Calculated properties

formula	space group	case	functional	remark	result
niobium carbide	Fm-3m, No. 225	vacancy-assisted W migration, substitutional on the Nb site, paired with V_Nb	r2SCAN meta-GGA	not checked against measurements	solute–vacancy binding enthalpy at 0 K (positive when the pair is bound) 0.22 eV
gas-phase dissociative ionization e⁻ + SiBr(OMe) → Si(OMe) + Br⁺ + 2 e⁻	-	-	CCSD(T)//ωB97X-D3(BJ)	not checked against measurements	0 K thermochemical limit for the reaction 15.58 eV
CH3CHCH2 adsorbed on Co/Si-terminated CoSi(100) precovered with 15.4 Si per nm²	-	1.17 nm² cell	r2SCAN+rVV10//rev-vdW-DF2	the same calculation in rev-vdW-DF2 missed its lab check on clean surfaces; the surface itself rearranges; the slab's lower magnetic state isn't used	adsorption energy (negative values indicate binding) -1.89 eV; ΔΔE_ads vs. clean surface (positive = weaker binding) -0.42 eV
tetragonal (P42/nmc) phase of ZrO₂ doped with Cr on 6.25% of cation sites, with 1.56% of the O sites vacant for charge compensation	-	fully relaxed Zr₃₀Cr₂O₆₃ supercell, one special quasi-random structure	HSE06 on r2SCAN+rVV10 geometries	not checked against measurements	HOMO energy relative to the polar Pca2_1 phase, anion-aligned 0.39 eV; E_CBM − E_CBM(polar Pca21 phase), aligned at the anions -0.22 eV